At the harmonic transition-state theory on rev-vdW-DF2 level, the reaction cyclo[C(C(C)(CH3))CCC(C)CHCH]* → CH3C(C)C(CC)CHCHCC* on Ru(0001) (remark: this method missed its lab check on barriers) shows a log10 of the forward rate constant in s⁻¹ (200 °C) of 5.1, a log10 of the forward rate constant in s⁻¹ (300 °C) of 6.5, a log10 of the forward rate constant in s⁻¹ (400 °C) of 7.6 and a log10 of the backward rate constant in s⁻¹ (300 °C) of 4.5.